First-principles data

Compound, Symmetry, Method, Result
In2CuBaGe, I4mm, r²SCAN, Ba 5d projected DOS at the Fermi level (states/eV per Ba atom) 0.30; Cu 3d projected DOS at the Fermi level (states/eV per Cu atom) 0.082; In 5s projected DOS at the Fermi level (states/eV per In atom) 0.078; In 5p projected DOS at the Fermi level (states/eV per In atom) 0.24; Ge 4s projected DOS at the Fermi level (states/eV per Ge atom) 0.009; Ge 4p projected DOS at the Fermi level (states/eV per Ge atom) 0.31
CePdGa5, P4/mmm, r²SCAN, Ce 5d projected DOS at the Fermi level (states/eV per Ce atom) 0.35; Ce 4f projected DOS at the Fermi level (states/eV per Ce atom) 1.60; Pd 4d projected DOS at the Fermi level (states/eV per Pd atom) 0.13; Ga 4s projected DOS at the Fermi level (states/eV per Ga atom) 0.057; Ga 4p projected DOS at the Fermi level (states/eV per Ga atom) 0.24
Cr11NiS16, P-1, r²SCAN, Ni 3d projected DOS at the Fermi level (states/eV per Ni atom) 0.60; Cr 3d projected DOS at the Fermi level (states/eV per Cr atom) 0.30; S 3p projected DOS at the Fermi level (states/eV per S atom) 0.096
In3CuPt12, P4/mmm, r²SCAN, Pt 5d projected DOS at the Fermi level (states/eV per Pt atom) 1.00; Cu 3d projected DOS at the Fermi level (states/eV per Cu atom) 0.58; In 5s projected DOS at the Fermi level (states/eV per In atom) 0.21; In 5p projected DOS at the Fermi level (states/eV per In atom) 0.12
Ag5La4Sb7, I-42m, r2SCAN+rVV10, La 5d projected DOS at the Fermi level (states/eV per La atom) 0.15; La 4f projected DOS at the Fermi level (states/eV per La atom) 0.043; Ag 4d projected DOS at the Fermi level (states/eV per Ag atom) 0.023; Sb 5s projected DOS at the Fermi level (states/eV per Sb atom) 0.016; Sb 5p projected DOS at the Fermi level (states/eV per Sb atom) 0.20
Nb2ScC2, C2/c, r²SCAN, Sc 3d projected DOS at the Fermi level (states/eV per Sc atom) 0.41; Nb 4d projected DOS at the Fermi level (states/eV per Nb atom) 0.58; C 2p projected DOS at the Fermi level (states/eV per C atom) 0.091
Bi4La5As, I4/mmm, r2SCAN+rVV10, La 5d projected DOS at the Fermi level (states/eV per La atom) 0.072; La 4f projected DOS at the Fermi level (states/eV per La atom) 0.020; Bi 6s projected DOS at the Fermi level (states/eV per Bi atom) 0.00; Bi 6p projected DOS at the Fermi level (states/eV per Bi atom) 0.078; As 4s projected DOS at the Fermi level (states/eV per As atom) 0.00; As 4p projected DOS at the Fermi level (states/eV per As atom) 0.025
Al2Y4O, I4/mmm, r²SCAN, Y 4d projected DOS at the Fermi level (states/eV per Y atom) 0.40; Al 3p projected DOS at the Fermi level (states/eV per Al atom) 0.26; O 2p projected DOS at the Fermi level (states/eV per O atom) 0.019
Co2TiSc, P4/mmm, r²SCAN, Sc 3d projected DOS at the Fermi level (states/eV per Sc atom) 0.25; Ti 3d projected DOS at the Fermi level (states/eV per Ti atom) 0.59; Co 3d projected DOS at the Fermi level (states/eV per Co atom) 0.15
RhLaP2, R-3m, r²SCAN, La 5d projected DOS at the Fermi level (states/eV per La atom) 0.021; La 4f projected DOS at the Fermi level (states/eV per La atom) 0.002; Rh 4d projected DOS at the Fermi level (states/eV per Rh atom) 0.019; P 3p projected DOS at the Fermi level (states/eV per P atom) 0.007
MgBaSi, P4/nmm, r²SCAN, Ba 5d projected DOS at the Fermi level (states/eV per Ba atom) 0.080; Si 3p projected DOS at the Fermi level (states/eV per Si atom) 0.15
Cr3SiB4, Pmmm, r²SCAN, Cr 3d projected DOS at the Fermi level (states/eV per Cr atom) 0.71; Si 3p projected DOS at the Fermi level (states/eV per Si atom) 0.054; B 2p projected DOS at the Fermi level (states/eV per B atom) 0.062
Zr4Sc5, I4/mmm, r²SCAN, Sc 3d projected DOS at the Fermi level (states/eV per Sc atom) 1.05; Zr 4d projected DOS at the Fermi level (states/eV per Zr atom) 1.05
Al2Cu4ZrHf, P-6m2, r²SCAN, Hf 5d projected DOS at the Fermi level (states/eV per Hf atom) 0.65; Zr 4d projected DOS at the Fermi level (states/eV per Zr atom) 0.73; Cu 3d projected DOS at the Fermi level (states/eV per Cu atom) 0.092; Al 3p projected DOS at the Fermi level (states/eV per Al atom) 0.31
BiInMg, F-43m, r2SCAN+rVV10, In 5s projected DOS at the Fermi level (states/eV per In atom) 0.004; In 5p projected DOS at the Fermi level (states/eV per In atom) 0.028; Bi 6s projected DOS at the Fermi level (states/eV per Bi atom) 0.004; Bi 6p projected DOS at the Fermi level (states/eV per Bi atom) 0.009
Pd3Ca2Si2, C2/m, r²SCAN, Ca 3d projected DOS at the Fermi level (states/eV per Ca atom) 0.17; Pd 4d projected DOS at the Fermi level (states/eV per Pd atom) 0.16; Si 3p projected DOS at the Fermi level (states/eV per Si atom) 0.37